According to RPBE//rev-vdW-DF2, Ru(chd)(CO)3 adsorbed on Ru(10-15) precovered with 11.8 H per nm² (1.69 nm² cell, chd: 1,3-cyclohexadiene) (remark: the same calculation in rev-vdW-DF2 missed its lab check on clean surfaces; an adsorbed state may be short-lived; it may split as it lands; it binds differently on the clean surface) has a shift in adsorption energy vs. the clean surface (positive if weaker) of 2.56 eV.

At the rev-vdW-DF2 level, Ni(CH2CHCH2)2 on Ni/Si-terminated NiSi(111) in the presence of preadsorbed chlorine (5.2 × 10¹⁴ atoms/cm²) (periodic surface cell of 1.16 square nanometres) (remark: this method missed its lab check on clean surfaces; the layer rearranges into a higher form than its reference, and a lower one may exist; the search may have missed a lower arrangement of the layer; it binds differently on the clean surface) shows a shift in adsorption energy vs. the clean surface (positive if weaker) of 1.52 eV.